DFT results

MnCuO2 [P4/mmm] (at 1.5 GPa) was studied in PBE, where its lattice constant a equals 2.907 Å, its lattice constant c equals 4.902 Å, its density equals 6.033 g/cm³, its mean distance to the nearest neighbour equals 2.056 Å, its shortest distance from Cu to its first shell of neighbours equals 2.056 Å and its longest distance from Cu to its first shell of neighbours equals 2.056 Å. In experiments on MnCuO2 (crednerite, C2/m) at ambient pressure, the density is 5.49 g/cm³ (calculated from cell).

SnGe3Si [R3m] was studied in LDA, where its lattice constant a equals 4.066 Å, its lattice constant c equals 49.94 Å, its density equals 5.082 g/cm³ and its mean distance to the nearest neighbour equals 2.452 Å.

Within PBE, AlV6As [Pm-3] is found to have a lattice constant a of 4.781 Å, a density of 6.194 g/cm³ and a mean distance to the nearest neighbour of 2.439 Å.

Ga2TeSe [P-6m2] (-3% uniaxial strain along [1-100]) was studied in PBE+D3(BJ), where its lattice constant a equals 3.857 Å, its lattice constant c equals 16.33 Å, its density equals 5.362 g/cm³, its mean distance to the nearest neighbour equals 2.498 Å, its shortest distance from Te to its first shell of neighbours equals 2.619 Å and its longest distance from Te to its first shell of neighbours equals 2.633 Å.